Computed values

compound  symmetry  case  measured  theory  remark  result
ZnSnSiO5  Amm2  neutral Sn vacancy (V(Sn)), 48-atom cell, from the pure elements  -  DFT-r2SCAN  doubtful: it includes the strain energy of another functional's geometry  E_form 9.39 eV
ordered Mg0.5Zn0.5Sc(110) surface  P4mm  8.9 Å film  -  DFT-r2SCAN  -  mean NN distance 2.872 Å; vertical distance between the film's topmost and bottommost nuclei 6.651 Å; shortest interatomic distance d_min 2.781 Å
Ag2GeSTe2  Cmc2_1  -  -  HSE12s  -  calculated band gap E_g 0.79 eV
rutile-type ZrO2  -  neutral O self-interstitial (O(i)), 24-atom cell  undoped ZrO2 (phase not stated): band gap = 5.68 eV  DFT (LDA)  -  calculated max. energy gap near E_F 3.459 eV; calculated E_LUMO − E_HOMO 3.459 eV
Cu2ZnSnS4  I-4  Ta-for-Zn substitution (Ta(Zn)), 1 in 5  -  MACE-MPA-0 (machine-learned potential)  -  energy of substitution 0.90 eV
Co4AgAl5  P4/mmm  (110) surface, 8.0 Å film  -  DFT-r2SCAN  -  surface energy σ 2.09 J m⁻²
YAl(110) surface  Pm-3m  10.1 Å film  -  DFT-r2SCAN  -  surface energy σ 1.14 J m⁻²
ZrRu2Si2  -  thin (100)-oriented layer, about 8 Å thick (on the ordered crystal's own axes)  -  DFT-HSE06  -  calculated band gap E_g 0.00 eV
hexagonal-diamond Ge  -  substitutional Se (Se(Ge)), 1 in 48  -  GFN1-xTB (tight binding)  -  calculated E_LUMO − E_HOMO 0.000 eV
TaGaOCl4  C2  -  -  rVV10  -  hole effective mass m_h* harmonically averaged over directions 0.782 m_e; polycrystalline shear modulus in the Voigt-Reuss-Hill approximation 15.27 GPa; isotropic Young's modulus in the Voigt–Reuss–Hill (VRH) scheme 38.32 GPa; isotropic Poisson ratio (VRH) 0.255
ordered Sn0.25Ge0.75  R3m  -  -  DFT-r2SCAN  -  atomic volume 25.9 A^3/atom
AgCu5(110) surface  P4/mmm  5.6 Å film  -  DFT-PBEsol  -  density of electronic states g(E) within roughly 0.2 eV on either side of the Fermi level 0.386 states/eV per atom
ScAgSn  P6_3mc  -  -  PET-MAD-S 1.6 (machine-learned potential)  -  formation energy per atom -0.51 eV/atom
MgCdZn2O4  Pmm2  neutral O vacancy (V(O)) (next to 2 Mg and 2 Zn), 32-atom cell, from the pure elements  -  DFT-HSE06  doubtful: it includes the strain energy of another functional's geometry  E_form 4.95 eV
Ta8Au(001) surface  I4/mmm  3.4 Å film  -  EAM (force field)  -  surface energy σ 2.26 J m⁻²
CoPTe(100) surface  Pmn2_1  7.2 Å film  -  DFT-HSE06  doubtful: it includes the strain energy of another functional's geometry  surface energy σ 1.18 J m⁻²
ZrPtSSe3  Pm  sheet, 3 layers  -  r2SCAN+D3(BJ)  doubtful  CBM effective mass 0.60 m_e
Cr8Ru  I4/mmm  neutral Cr vacancy (V(Cr)) (14-fold site), 27-atom cell  -  DFT-r2SCAN  -  density of electronic states g(E) within roughly 0.4 eV on either side of the Fermi level 0.822 states/eV per atom
BaCu2GaSe4  I-42m  -  -  DFT-r2SCAN  -  density of electronic states g(E) within roughly 0.4 eV on either side of the Fermi level 0.389 states/eV per atom
RbBeCl3  C2/m  F-for-Cl substitution (F(Cl)) (4-fold site), 1 in 18  -  DFT-HSE06  -  energy of substitution -2.16 eV
MgCdCu3Si  P6_3mc  -  -  TM  doubtful  density of electronic states g(E) within roughly 0.4 eV on either side of the Fermi level 0.228 states/eV per atom
AgMnSe2  R3m  -  -  PBEsol+DMFT  not the ground state  maximum dynamically screened moment of a d shell in the paramagnetic state 3.813 Bohr magnetons; largest instantaneous d-shell magnetic moment 3.955 Bohr magnetons
AlSiP3  Pnma  -  -  DFT-r2SCAN  -  calculated band gap E_g 0.53 eV
Sc5Al3(110) surface  P4/mmm  8.8 Å film  -  DFT (LDA)  doubtful: it includes the strain energy of another functional's geometry  surface energy σ 1.57 J m⁻²